First-principles data

crystal  functional  remark  200 °C forward rate constant, log10(k/s⁻¹)  300 °C forward rate constant, log10(k/s⁻¹)  400 °C forward rate constant, log10(k/s⁻¹)  log10 of the backward rate constant in site⁻¹ s⁻¹ at 300 °C and unit coverages
elementary step CH3CH2CH2* + * → CH3CH2CH* + H* on Ru(0001)  harmonic transition-state theory on r2SCAN+rVV10//rev-vdW-DF2  the same calculation in rev-vdW-DF2 missed its lab check on barriers  11.3  11.6  11.9  6.1